[rev-vdW-DF2//r²SCAN+rVV10] α-cristobalite SiO2(101) with 4.9 F per nm², ligand transfer F* + SnCl4 → Cl* + SnFCl3, which hands Cl to a top Si atom (originally bonded to 3 O and 1 F), 1.63 nm² cell (remark: not checked against measurements): adsorption energy before reaction (negative if bound) = -0.30 eV, reaction energy (from the separated reactants to the separated products) = 0.81 eV, reaction energy (from the separated reactants to the adsorbed products, before desorption) = 0.48 eV, desorption energy of the gaseous product = 0.33 eV
[r²SCAN+rVV10] a-HfO2 with OH coverage of 6.7 nm⁻², C atom (bonded to 3 H and Al) of intact adsorbed AlMeCl2, coverage 0.84 per nm² (remark: one small patch, and a learned potential made the glass; partly dissociated, with a bond stretched by over 18%): bond length C-H = 1.09 Å, bond length C-Al = 1.94 Å, height above the adsorbate-free surface's top heavy atom = 1.8 Å